Crystal	Case	Theory	Remark	Result
amorphous indium-zinc oxide (1:2 In:Zn)	In atom (with a share of the trapped electrons; neighbours O at 2.08, 2.08, 2.32 and 2.36 Å; nearest metal In at 2.91 Å; 3.43 Å from the defect) at interstitial H (charge -1; as a hydroxyl; nearest metals Zn at 2.5 Å, Zn at 2.6 Å, Zn at 2.7 Å, Zn at 2.8 Å and Zn at 2.9 Å)	r2SCAN	such values missed their lab check, which had only other elements; a learned potential made the glass; it may ionize in a larger cell; metals trap two of the electrons, and in HSE06 such forms are almost never as stable as charge +1; includes a lasting rearrangement of the glass	quadrupole coupling C_Q of ¹¹⁵In -312 MHz; field-gradient asymmetry η 0.82
amorphous indium-zinc oxide (1:1 In:Zn)	In atom (bonded to 4 O and 1 H; to 5 O without the defect; 1.82 Å from the defect) at an O vacancy holding one H (charge +1; as H on metal; the missing O was bonded to 1 In and 2 Zn; nearest metals Zn at 1.8 Å, In at 2.1 Å, Zn at 2.4 Å, Zn at 3.4 Å and Zn at 3.5 Å)	LAK on r2SCAN geometries	such values missed their lab check, which had only other elements; a learned potential made the glass; the structure isn't a minimum in HSE06	quadrupole coupling C_Q of ¹¹⁵In 276 MHz
amorphous 2:3:1 indium-gallium-zinc oxide	In atom (bonded to 6 O at 2.10 to 2.30 Å), quenched sample no. 5, free of defects	r2SCAN with semicore states	such values missed their lab check, which had only other elements; a learned potential made the glass	quadrupole coupling C_Q of ¹¹⁵In 248 MHz
amorphous In-Ga oxide (In:Ga = 3:1)	In atom (bonded to 6 O at 2.08 to 2.32 Å), defect-free, quenched sample 7	r2SCAN with semicore states	such values missed their lab check, which had only other elements; a learned potential made the glass	quadrupole coupling C_Q of ¹¹⁵In -172 MHz
amorphous 3:1:1 indium-gallium-zinc oxide	In atom (with a share of the trapped electrons; neighbours O at 2.09, 2.14 and 2.15 Å; nearest metal In at 2.89 Å; 2.1 Å from the defect) at an O vacancy holding one H (charge -1; as H on metal; the missing O was bonded to 4 In; nearest metals In at 2.1 Å, In at 2.1 Å, In at 2.5 Å, In at 2.6 Å and In at 2.8 Å)	HSE06 on r2SCAN geometries	such values missed their lab check, which had only other elements; a learned potential made the glass; it may ionize in a larger cell; metals trap two of the electrons, and in HSE06 such forms are almost never as stable as charge +1; the sign means little, as η is near 1	quadrupole coupling C_Q of ¹¹⁵In -334 MHz; field-gradient asymmetry η 0.94
amorphous 1:4:1 indium-gallium-zinc oxide	In atom (bonded to 6 O at 2.12 to 2.31 Å), quenched sample no. 6, free of defects	r2SCAN with semicore states	such values missed their lab check, which had only other elements; a learned potential made the glass	quadrupole coupling C_Q of ¹¹⁵In -152 MHz
amorphous In-Zn oxide (In:Zn = 1:5)	In atom (bonded to 5 O; 2.85 Å from the defect) at an O vacancy holding two H (charge +2; as one H on metal and a hydroxyl; the missing O was bonded to 2 In and 2 Zn; nearest metals Zn at 1.9 Å, Zn at 1.9 Å, In at 2.6 Å, In at 2.9 Å and Zn at 3.3 Å)	r2SCAN	such values missed their lab check, which had only other elements; a learned potential made the glass	quadrupole coupling C_Q of ¹¹⁵In 251 MHz; field-gradient asymmetry η 0.26
amorphous In-Zn oxide (In:Zn = 2:1)	In atom (bonded to 6 O at 2.04 to 2.39 Å), defect-free, quenched sample 3	r2SCAN with semicore states	such values missed their lab check, which had only other elements; a learned potential made the glass	quadrupole coupling C_Q of ¹¹⁵In -232 MHz
amorphous 1:1:2 indium-gallium-zinc oxide	In atom (bonded to 4 O at 2.03 to 2.21 Å), quenched sample no. 8, free of defects	r2SCAN with semicore states	such values missed their lab check, which had only other elements; a learned potential made the glass	quadrupole coupling C_Q of ¹¹⁵In -394 MHz
am-In<sub>2</sub>O<sub>3</sub>	In atom (neighbours O at 2.14, 2.15, 2.16, 2.18 and 2.34 Å; H at 1.96 Å; nearest metal In at 3.25 Å; 1.96 Å from the defect) at an O vacancy holding two H (charge +2; as one H on metal and a hydroxyl; the missing O was bonded to 4 In; nearest metals In at 2.1 Å, In at 2.1 Å, In at 2.4 Å, In at 2.6 Å and In at 3.5 Å)	r2SCAN	such values missed their lab check, which had only other elements; a learned potential made the glass	quadrupole coupling C_Q of ¹¹⁵In 137 MHz; field-gradient asymmetry η 0.51
amorphous indium-gallium oxide (1:2 In:Ga)	In atom (neighbours O at 2.06, 2.07 and 2.10 Å; H at 1.72 Å; nearest metal Ga at 2.89 Å; 1.72 Å from the defect) at interstitial H (charge -1; as H on metal; nearest metals In at 1.7 Å, In at 2.3 Å, Ga at 3.0 Å, In at 3.1 Å and Ga at 3.1 Å)	HSE06 on r2SCAN geometries	such values missed their lab check, which had only other elements; a learned potential made the glass; usually not the lowest form at this charge	quadrupole coupling C_Q of ¹¹⁵In 413 MHz; field-gradient asymmetry η 0.64
amorphous indium-gallium oxide (2:1 In:Ga)	In atom (bonded to 6 O at 2.14 to 2.32 Å), quenched sample no. 5, free of defects	LAK on r2SCAN geometries	such values missed their lab check, which had only other elements; a learned potential made the glass; the sign means little, as η is near 1	quadrupole coupling C_Q of ¹¹⁵In 84 MHz
amorphous 2:1:3 indium-gallium-zinc oxide	In atom (bonded to 6 O at 2.09 to 2.39 Å), quenched sample no. 5, free of defects	LAK on r2SCAN geometries	such values missed their lab check, which had only other elements; a learned potential made the glass	quadrupole coupling C_Q of ¹¹⁵In -182 MHz
am-InGaZnO<sub>4</sub>	In atom (bonded to 6 O and 1 H; to 6 O without the defect; 2.25 Å from the defect) at an O vacancy with one H 2.3 Å away (charge +1; as H on metal; the missing O was bonded to 1 In, 1 Ga and 2 Zn; the metals nearest to the vacant site are Ga at 2.0 Å, Zn at 2.2 Å, Zn at 2.4 Å, In at 3.0 Å and Ga at 3.1 Å)	r2SCAN	such values missed their lab check, which had only other elements; a learned potential made the glass	quadrupole coupling C_Q of ¹¹⁵In 148 MHz; field-gradient asymmetry η 0.42
amorphous In-Ga-Zn oxide (In:Ga:Zn = 2:1:2)	In atom (with a share of the trapped electrons; neighbours O at 2.08, 2.12 and 2.13 Å; nearest metal Ga at 2.65 Å; 2.03 Å from the defect) at an O vacancy holding one H (charge -1; as H on metal; the missing O was bonded to 1 In, 1 Ga and 1 Zn; nearest metals Ga at 1.5 Å, Zn at 1.9 Å, In at 2.0 Å, Zn at 3.4 Å and Zn at 3.7 Å)	HSE06 on r2SCAN geometries	such values missed their lab check, which had only other elements; a learned potential made the glass; it may ionize in a larger cell; metals trap two of the electrons, and in HSE06 such forms are almost never as stable as charge +1	quadrupole coupling C_Q of ¹¹⁵In -340 MHz; field-gradient asymmetry η 0.13
amorphous indium-zinc oxide (5:1 In:Zn)	In atom (bonded to 5 O; to 6 O without the defect; 2.23 Å from the defect) at an O vacancy (charge +2; the missing O was bonded to 4 In; nearest metals In at 2.2 Å, In at 2.2 Å, In at 2.4 Å, In at 2.4 Å and In at 3.0 Å)	HSE06 on r2SCAN geometries	such values missed their lab check, which had only other elements; a learned potential made the glass	quadrupole coupling C_Q of ¹¹⁵In -279 MHz
amorphous In-Ga-Zn oxide (In:Ga:Zn = 4:1:1)	In atom (bonded to 5 O; 3.57 Å from the defect) at an O vacancy with one H 3.5 Å away (charge -1; as H on metal; the missing O was bonded to 2 In and 1 Ga; the metals nearest to the vacant site are In at 1.7 Å, In at 1.8 Å, In at 2.1 Å, In at 3.0 Å and In at 3.6 Å)	r2SCAN	such values missed their lab check, which had only other elements; a learned potential made the glass; it may ionize in a larger cell; metals trap two of the electrons, and in HSE06 such forms are almost never as stable as charge +1	quadrupole coupling C_Q of ¹¹⁵In 209 MHz; field-gradient asymmetry η 0.70
amorphous 10:1:1 indium-gallium-zinc oxide	In atom (bonded to 6 O; 3.89 Å from the defect) at interstitial H (charge -1; as a hydroxyl; nearest metals Ga at 2.7 Å, Zn at 2.7 Å, In at 2.8 Å, In at 3.0 Å and In at 3.2 Å)	r2SCAN	such values missed their lab check, which had only other elements; a learned potential made the glass; it may ionize in a larger cell; metals trap two of the electrons, and in HSE06 such forms are almost never as stable as charge +1; includes a lasting rearrangement of the glass	quadrupole coupling C_Q of ¹¹⁵In -247 MHz; field-gradient asymmetry η 0.48
amorphous indium-gallium oxide (1:1 In:Ga)	In atom (with a share of the trapped electrons; neighbours O at 2.10, 2.13, 2.15 and 2.18 Å; nearest metal In at 2.93 Å; 1.54 Å from the defect) at an O vacancy with one H 3.7 Å away (charge -1; as H on metal; the missing O was bonded to 1 In and 2 Ga; the metals nearest to the vacant site are In at 1.5 Å, In at 2.0 Å, In at 2.4 Å, In at 3.3 Å and Ga at 3.3 Å)	HSE06 on r2SCAN geometries	such values missed their lab check, which had only other elements; a learned potential made the glass; it may ionize in a larger cell; metals trap two of the electrons, and in HSE06 such forms are almost never as stable as charge +1	quadrupole coupling C_Q of ¹¹⁵In 233 MHz; field-gradient asymmetry η 0.79
amorphous In-Ga-Zn oxide (In:Ga:Zn = 5:1:3)	In atom (bonded to 6 O at 2.12 to 2.42 Å), defect-free, quenched sample 6	LAK on r2SCAN geometries	such values missed their lab check, which had only other elements; a learned potential made the glass	quadrupole coupling C_Q of ¹¹⁵In -158 MHz
amorphous 3:2:1 indium-gallium-zinc oxide	In atom (bonded to 6 O at 2.11 to 2.39 Å), quenched sample no. 4, free of defects	LAK on r2SCAN geometries	such values missed their lab check, which had only other elements; a learned potential made the glass	quadrupole coupling C_Q of ¹¹⁵In 242 MHz
amorphous 5:1:6 indium-gallium-zinc oxide	In atom (bonded to 6 O; 3.68 Å from the defect) at an O vacancy holding two H (charge +2; as one H on metal and a hydroxyl; the missing O was bonded to 1 In and 2 Zn; nearest metals Zn at 1.9 Å, Zn at 2.0 Å, In at 2.2 Å, Zn at 2.7 Å and Zn at 3.1 Å)	r2SCAN	such values missed their lab check, which had only other elements; a learned potential made the glass	quadrupole coupling C_Q of ¹¹⁵In -76 MHz; field-gradient asymmetry η 0.64
amorphous indium-gallium oxide (1:5 In:Ga)	In atom (bonded to 5 O; 3.42 Å from the defect) at interstitial H (charge -1; as H on metal; nearest metals Ga at 1.5 Å, Ga at 2.3 Å, Ga at 2.9 Å, Ga at 3.3 Å and In at 3.4 Å)	r2SCAN	such values missed their lab check, which had only other elements; a learned potential made the glass; usually not the lowest form at this charge	quadrupole coupling C_Q of ¹¹⁵In 261 MHz; field-gradient asymmetry η 0.65
amorphous In-Zn oxide (In:Zn = 1:3)	In atom (bonded to 5 O; 3.80 Å from the defect) at interstitial H (charge -1; as H on metal; nearest metals Zn at 1.6 Å, Zn at 2.4 Å, Zn at 2.4 Å, Zn at 2.7 Å and Zn at 3.2 Å)	HSE06 on r2SCAN geometries	such values missed their lab check, which had only other elements; a learned potential made the glass; usually not the lowest form at this charge; includes a lasting rearrangement of the glass; the sign means little, as η is near 1	quadrupole coupling C_Q of ¹¹⁵In 351 MHz